Calculated properties

| crystal | space group | system | theory | remark | result |
|---|---|---|---|---|---|
| H-terminated Si$_{0.5}$Ge$_{0.5}$(100)-(2×1), one H per dimer atom, with added O at 19.6 nm⁻² | - | recoil ejection of H from the surface, H knocked outward at 0° to the surface normal, starting 0.63 Å below the highest atom, 1 H-O bond to the substrate, 1.22 nm² supercell at 0 K | PBEsol on r2SCAN geometries | not checked against measurements | frozen-atom removal energy (to take neutral H far away with every atom frozen) 5.18 eV |
| aluminum nitride | - | Ti substitutional on Al neighboring a Zr substitutional on Al (TiAl–ZrAl), charge +1, spin 1/2, about Cs symmetry, nucleus: Zr with 5 N at 2.03 to 2.87 Å, part of the defect, 3.12 Å from the atom with the most spin | DD-PBE0 on HSE06 geometries | hardly checked against measurements for such a metal; the isotropic part is numerically unsure by about 3 MHz; the isotropic part lacks core polarization | isotropic ⁹¹Zr hyperfine coupling a 10.1 MHz |
| gaseous Fe(CO)4(PMe3)⁺ | - | doublet, cation of: tetracarbonyl(trimethylphosphine)iron | ωB97X-D3(BJ) | - | Hirshfeld charge on the Fe atom -0.01 e; least positive Hirshfeld charge on one carbonyl ligand 0.10 e; most positive Hirshfeld charge on one carbonyl ligand 0.13 e; Hirshfeld charge on the trimethylphosphine ligand 0.52 e; Hirshfeld spin population on the Fe atom 0.86; lowest Hirshfeld spin population on one carbonyl ligand 0.01 |
| elementary step SiH$_4$* → SiH$_3$* + H* on F-covered Mo(321) with 10.8 preadsorbed F atoms per nm² | - | in-plane cell area 1.11 nm² | r2SCAN+rVV10//rev-vdW-DF2 | the same calculation in rev-vdW-DF2 missed its lab check on clean surfaces' barriers; the layer rearranges into a higher form than its reference, and a lower one may exist; the saddle has no imaginary mode on a rigid slab | reverse activation barrier from the separately adsorbed products 0.53 eV |
| α-quartz silica | P3$_2$21, #154 | S substitutional on O neighboring a missing O atom (SO–VO), charge +1, spin 1/2, about C1 symmetry, nucleus: Si with 2 O at 1.61 to 1.63 Å and 1 S at 2.10 Å, with the most spin | PBEsol on HSE06 geometries | this charge is never the stable one; the isotropic part lacks core polarization | isotropic ²⁹Si hyperfine coupling a -984 MHz; axial ²⁹Si hyperfine coupling b (A∥ = a + 2b) -54.1 MHz |
| 6-atom nickel nucleus on the clean TaC(100) surface | - | lowest-energy flat-lying configuration | r2SCAN+rVV10 | - | shortest Ni-Ni distance within the cluster 2.49 Å; shortest distance to a surface C atom 1.83 Å; net Bader charge on the cluster -0.57 e; net Hirshfeld spin moment on the cluster 0.0 μB; adhesion energy against the free cluster frozen in this shape (positive if bound) 15.15 eV |
| amorphous form of Ga$_2$O$_3$ | - | Ga atom (bonded to 5 O at 1.82 to 2.15 Å), melt-quench model no. 6, without defects | r²SCAN | such values missed their lab check; a learned potential made the glass | quadrupole coupling C_Q of ⁷¹Ga -21.5 MHz; field-gradient asymmetry η 0.68 |
| amorphous Ga-Zn oxide (Ga:Zn = 2:1) | - | Zn atom (bonded to 4 O at 1.85 to 2.00 Å), defect-free, quenched sample 4 | HSE06 on r2SCAN geometries | such values missed their lab check; a learned potential made the glass | quadrupole coupling C_Q of ⁶⁷Zn -17.4 MHz |
| precursor complex in the gas-phase ligand metathesis of ScBr$_3$ with SiH$_2$I$_2$ giving ScBr$_2$I and SiH$_2$BrI | - | singlet state | ωB97X-D3(BJ) | - | Si-Br distance (bond that the reaction forms) 3.52 Å; Si-Br Mayer bond order (bond that the reaction forms) 0.06 |
| tantalum trialuminide | I4/mmm, #139 | D0₂₂, compression along [001] with every stress except the axial one relaxed | GGA-PBEsol | - | true compressive stress (at 12% compressive strain) 32.7 GPa; true compressive stress (at 13.2% compressive strain) 33.3 GPa; true compressive stress (at 14% compressive strain) 33.1 GPa; true compressive stress (at 15% compressive strain) 31.9 GPa; true compressive stress (at 16% compressive strain) 30.8 GPa |
| MgF$_2$(110) surface | - | reaction Mg(OH)2* → Mg vacancy + Mg(OH)2(g) at a top Mg atom (originally bonded to 5 F), surface area of 1.58 nm² per cell | rev-vdW-DF2//r2SCAN+rVV10 | not checked against measurements | desorption energy of the etch product 5.64 eV |
| clean θ-phase TaN(0001) surface with tantalum termination | - | etch step CH3F(g) → CH3 (on 3 Ta) + F (on 3 Ta) (CH3F breaking its C-F bond), surface area of 0.89 nm² per cell | r2SCAN+rVV10 | a structure isn't fully relaxed; the surface is metastable, as it has a lower form | Bader charge of the reacting Ta atom at the transition state 0.89 e; Bader charge of the reacting C atom at the transition state 0.16 e; Bader charge of the reacting F atom at the transition state -0.73 e |
| a-Ga-Zn-O (cation ratio Ga:Zn = 1:2) | - | Zn atom (bonded to 5 O; 3.82 Å from the defect) at an O vacancy holding one H (charge +1; as H on metal; the missing O was bonded to 1 Ga and 3 Zn; nearest metals Ga at 1.8 Å, Zn at 2.3 Å, Zn at 2.4 Å, Zn at 2.5 Å and Zn at 3.6 Å) | r²SCAN | not checked against measurements; a learned potential made the glass; without the cell's charged background, about 0.2 eV higher per unit of positive charge; with the core hole its sign may differ | initial-state Zn 1s binding-energy shift (relative to its element's mean in the defect-free film) 0.03 eV; initial-state Zn 1s binding-energy shift (relative to the same atom without the defect) 0.11 eV |
| gallium nitride | P6$_3$mc, #186 | cleavage along a (10$\bar{1}$0) plane doped with B at Ga sites, wurtzite phase, B areal density 1.51 nm⁻², i.e. 1 per 4 in-plane primitive cells, no net charge, cleavage between atomic layers separated by 1.84 Å, mixed Ga/N termination on each side | r²SCAN | - | rigid separation energy (at a rigid opening of 0.25 Å) 0.501 J/m²; rigid separation energy (at a rigid opening of 0.45 Å) 1.229 J/m²; rigid separation energy (at a rigid opening of 0.65 Å) 1.971 J/m²; rigid separation energy (at a rigid opening of 0.9 Å) 2.783 J/m²; rigid separation energy (at a rigid opening of 1.4 Å) 3.855 J/m²; rigid separation energy (at a rigid opening of 2.2 Å) 4.536 J/m² |
| amorphous mixed oxide of indium, gallium and zinc in the atomic proportions 1:3:6 | - | O atom (bonded to 1 In, 1 Ga and 2 Zn; 3.69 Å from the defect) at interstitial H (charge +1; as a hydroxyl; nearest metals Ga at 2.4 Å, Ga at 2.5 Å, Zn at 2.6 Å, Zn at 2.7 Å and Ga at 2.9 Å) | HSE06 on r2SCAN geometries | such values missed their lab check; a learned potential made the glass | quadrupole coupling C_Q of ¹⁷O 5.16 MHz |
| first intermediate in the aqueous oxidation of the Ge-Ge bond of GeH(GeH3)(OH)-GeH3 (a cluster model of germanium) by H2O2 with HCl | - | 3 further explicit waters, etchant at 1 mol/L, its parts already together, multistep oxidation; at this point: adduct | ωB97M-V/SMD//B3LYP-D4 | - | Ge-Ge Wiberg bond order (bond to the leaving group) 0.96; intrinsic atomic orbital charge on the central Ge 0.49 e; intrinsic atomic orbital charge on the leaving Ge 0.29 e |
| ZrSiO4 | I41/amd | La on Zr's site next to interstitial H, charge +2, spin 1, about C1 symmetry, nucleus: Si with 4 O at 1.60 to 1.64 Å, 1.64 Å from the atom with the most spin | PBEsol on HSE06 geometries | the defect's images may have set the spin's place | net spin on the atom (in its Voronoi cell) -0.009 electrons |
| a-Ga-Zn-O (cation ratio Ga:Zn = 1:1) | - | O atom (bonded to 2 Ga and 1 Zn; 2.68 Å from the defect) at an O vacancy (charge 0; the missing O was bonded to 2 Ga and 1 Zn; nearest metals Ga at 1.2 Å, Ga at 1.6 Å, Zn at 2.1 Å, Zn at 2.8 Å and Ga at 3.2 Å) | HSE06 on r2SCAN geometries | such values missed their lab check; a learned potential made the glass | quadrupole coupling C_Q of ¹⁷O 5.01 MHz |
| titanium nitride | Fm$\bar{3}$m, #225 | freestanding [110]-oriented nanowire, 1.84 nm in diameter,, modeled as a periodic Ti$_{42}$N$_{42}$ cell of 84 atoms | r²SCAN | magnetic here, unlike the bulk, perhaps spuriously | mean change in bond length on relaxing from the ideal cut -0.9 %; largest distance between nuclei across the wire 17.8 Å |
| gaseous BFI | - | name: fluoroiodoboron | binary-encounter-Bethe (BEB) theory on G0W0 levels//ωB97X-D3(BJ) | this method missed its lab check | peak total electron-impact ionization cross section 8.07 Å² |
| molybdenum mononitride | Pnma, #62 | Ga substitutional on N (GaN) | RPBE on r2SCAN geometries | not checked against measurements; the perfect host can distort, which makes this less sure | solution energy (against bulk Ga and N2) 4.70 eV |
| isolated Ag adatom at the A-type step (square microfacet) of Ti(0001) | - | - | transition-state theory on RPBE with PBEsol's prefactor | the same calculation in r2SCAN+rVV10 missed its lab check on barriers | rate per path of descending the step by a hop (25 °C) 28000 s⁻¹; rate per path of descending the step by a hop (100 °C) 960000 s⁻¹; rate per path of descending the step by a hop (250 °C) 5.4e+07 s⁻¹; rate per path of descending the step by a hop (400 °C) 5.1e+08 s⁻¹ |
| water-mediated scission of the Si–O bond in the silicon model cluster SiH(SiH$_3$)$_2$–OH in the aqueous phase | - | 3 additional explicit water molecules, pure water, associative pathway, not the lowest one found | PBE0-D3(BJ)/SMD//B3LYP-D4 | this method missed its lab check | Gibbs energy barrier at 25 °C (largest rise from the reactants or any minimum reached first) 89.3 kJ/mol |
| reaction RhO(MeCp)* → Rh(MeCp)* + O* on Rh(100) | - | - | harmonic transition-state theory on optB88-vdW//rev-vdW-DF2 | the same calculation in rev-vdW-DF2 missed its lab check on barriers; a bond is so stretched that an adsorbate may be little more than its pieces | log10 of the forward rate constant in s⁻¹ (200 °C) 9.0; log10 of the forward rate constant in s⁻¹ (300 °C) 9.6; log10 of the forward rate constant in s⁻¹ (400 °C) 10.0 |
| clean Si0.25Ge0.75(001)-2×1 | - | band of the antisymmetric deformation of GeH3 bonded to Si (2 modes per cell) at the reacting site after the step GeH4(g) → GeH3* + H* (at the two atoms of one dimer (bare Si and bare Si)), 2.5 nm² cell | GGA-PBEsol | not checked against measurements; the product may have lower forms | infrared intensity (per cell, field normal to the surface) 1.3 km/mol |
| Zr(C$_2$H$_5$)Br$_3$(ads) → Zr(C$_2$H$_4$)Br$_3$(ads) + H(ads) on Al-terminated D023-ZrAl$_3$(110) | - | - | RPBE//rev-vdW-DF2 | this method puts whole depositions too far uphill | reaction energy (each species adsorbed separately) 0.04 eV |
| hafnium oxide | Pca2$_1$, #29 | Lu substitutional on Hf (LuHf), charge +1, spin 1, about C1 symmetry, nucleus: Hf with 7 O at 2.05 to 2.21 Å, 2.16 Å from the atom with the most spin | HSE | a lower, rearranged state exists; the electron may be partly the host's own | net spin on the atom (in its Voronoi cell) -0.018 electrons; net s spin on the atom (in its PAW sphere) -0.001 electrons; net p spin on the atom (in its PAW sphere) -0.001 electrons; net d spin on the atom (in its PAW sphere) -0.018 electrons |
| amorphous mixed oxide of indium, gallium and zinc in the atomic proportions 2:1:2 | - | Zn atom (bonded to 4 O at 1.88 to 2.04 Å), melt-quench model no. 5, without defects | HSE06 on r2SCAN geometries | such values missed their lab check; a learned potential made the glass | quadrupole coupling C_Q of ⁶⁷Zn 33.1 MHz |
| CH$_4$* on NbSi$_2$(10$\bar{1}$2) (Si-terminated) with 3.9 Cl per nm² pre-adsorbed | - | in-plane cell area 1.53 nm² | rev-vdW-DF2 | - | C-H bond length within the adsorbate 1.10 Å |
| the gas-phase oxidative addition RhCl3 + H2S → RhH(SH)Cl3 | - | - | PW6B95-D3(BJ)//ωB97X-D3(BJ) | the same calculation in ωB97M-V missed its lab check on activation energies; a ground state's spin is unsure | activation enthalpy at 298 K (from separated reactants, singlet path) 38.0 kJ/mol |
| amorphous GeSe$_2$ network | - | reaction Ge-Se + HBr → Ge-Br + H-Se of one molecule with one Ge-Se bond, post-reaction structure for one scissile bond (2.39 Å, chosen for a low TS), attacked Ge center bound to 4 Se, leaving-group Se to 2 Ge at 103° to the scissile bond | r2SCAN+rVV10 | a learned potential made the glass | Bader charge of the attacked Ge 1.05 e; Bader charge of the leaving Se -0.20 e; Bader charge of the molecule's Br -0.42 e; Bader charge of the transferred H -0.04 e |
| BAs (space group F-43m) doped with Zn to 1.1×10²¹ cm⁻³ (3.12% substitution of B) | - | periodic arrangement of neutral dopant atoms, cell size and shape as in the undoped r2SCAN bulk | r²SCAN | the same calculation in HSE06 missed its lab check | change from spin-orbit coupling in the optical effective mass (undoped host with as many holes in rigid bands) 10 % |